First-principles data

Within AM05, InPbS2 (P4/mmm) is found to have an E_form of -0.4 eV/atom.